Nb2O2F3 in C2/c, Cl substituting for O, 1 in 8 by SOGGA (remark: doubtful: it includes the strain energy of another functional's geometry) => substitution energy 3.67 eV
Sn₃GeSi₁₀ in Cm, P_Si (site 9 of 10), sublattice concentration 1/50 by SevenNet-0 (machine-learned potential) => substitution energy -0.24 eV
CrCoP in Pnma, Te_P, sublattice concentration 1/8 by r²SCAN-L (remark: doubtful: it includes the strain energy of another functional's geometry) => substitution energy 2.98 eV
PdNiGe in P4/nmm, As_Pd, sublattice concentration 1/8 by HSE => substitution energy 2.85 eV
PtAu in R3̄m, Ni_Pt, sublattice concentration 1/16 by MACE-MPA-0 (machine-learned potential) => substitution energy 0.25 eV
In3Al3PAs5 in P1, Sn substituting for P, 1 in 4 by r²SCAN+rVV10 => substitution energy 2.20 eV
In₂GaP₃ in P2₁, Zn_Ga, sublattice concentration 1/4 by GGA-PBEsol => substitution energy 0.84 eV
chalcopyrite magnesium germanium arsenide, Pt_Mg, sublattice concentration 1/8 by r²SCAN => substitution energy 1.59 eV
SrIrSi in P2₁3, Ge_Si, sublattice concentration 1/8 by HSE => substitution energy 0.33 eV
HfZr3Sn2N2 in P3m1, Ti substituting for Zr (site 1 of 3), 1 in 12 by GGA-PBEsol => substitution energy 0.26 eV
Ta₃V₂N₅ in P6̄m2, O_N (site 1 of 3), sublattice concentration 1/20 by GGA-PBEsol => substitution energy -0.95 eV
AuAs₂F₁₂ in P1̄, Cl_F (site 5 of 6), sublattice concentration 1/24 by r²SCAN+D3(BJ) (remark: doubtful) => substitution energy 1.33 eV
Na₂LiRhH₆ in Fm3̄m, Mg_Li, sublattice concentration 1/4 by r²SCAN (remark: doubtful) => substitution energy 1.32 eV
kesterite Cu2ZnSnSe4 in I-4, P substituting for Sn, 1 in 4 by GGA-PBEsol => substitution energy 1.60 eV
Sn₃Pt₂S₈Se₂ in P3m1, Sb_S (site 5 of 8), sublattice concentration 1/24 by TM (remark: doubtful: it includes the strain energy of another functional's geometry) => substitution energy 0.84 eV
KSnH in P-1, As substituting for Sn, 1 in 12 by vdW-DF-cx (remark: doubtful: it includes the strain energy of another functional's geometry) => substitution energy 0.32 eV
Hf4BiAsP2 in P-6m2, Y substituting for Hf (3-fold site), 1 in 16 by HSE => substitution energy -0.58 eV
Al4As3Sb in I-42m, P substituting for As (site 1 of 2), 1 in 15 by rSCAN (remark: doubtful: it includes the strain energy of another functional's geometry) => substitution energy -0.13 eV
NiGa₄Al in I4/mcm, In_Ga, sublattice concentration 1/16 by PET-MAD-S 1.6 (machine-learned potential) => substitution energy 0.46 eV
BaAuSn3 in I4mm, Pd substituting for Au, 1 in 5 by rev-vdW-DF2 (remark: doubtful: it includes the strain energy of another functional's geometry) => substitution energy -0.48 eV
SrPdBi₂O₆ in R3, Te_Bi (site 2 of 2), sublattice concentration 1/8 by GGA-PBEsol => substitution energy 1.38 eV
Ta₂CoSi₂ in C2/m, Ni_Co, sublattice concentration 1/6 by HSE => substitution energy -0.62 eV
Mn2Pd4SnSb in R-3m, Co substituting for Mn, 1 in 8 by r²SCAN => substitution energy 1.32 eV
Cs3RbS2 in P-4m2, O substituting for S, 1 in 16 by HSE (remark: doubtful) => substitution energy 1.09 eV
Hf4TiC2N3 in Immm, Cl substituting for C, 1 in 6 by MACE-MPA-0 (machine-learned potential) => substitution energy 2.25 eV
Mg₂ScBiO₆ in R3, Sn_Sc, sublattice concentration 1/7 by r²SCAN+D3(BJ)-ATM => substitution energy 5.20 eV
zinc indium selenide, Ga_Zn in a sheet, sublattice concentration 1/4 by GGA-PBEsol => substitution energy -0.40 eV
V₆RhGa in Pm3̄, Au_Rh, sublattice concentration 1/4 by HSE => substitution energy 1.54 eV
HfZrNb₂Sn₂ in I4mm, Al_Sn (next to 4 Hf, 4 Nb and 1 Zr), sublattice concentration 1/10 by r²SCAN => substitution energy 0.24 eV
B2 IrAl in Pm-3m, Li substituting for Al, 1 in 16 by GGA-PBEsol => substitution energy 0.11 eV
La₃BiO₆ in R3̄, S_O (site 2 of 2), sublattice concentration 1/24 by GGA-PBEsol (remark: doubtful: two programs disagree under PBEsol) => substitution energy 2.01 eV
BaCaZnSe₃ in Cmcm, La_Ba, sublattice concentration 1/6 by r²SCAN+SOC (remark: doubtful: it includes the strain energy of another functional's geometry) => substitution energy 1.28 eV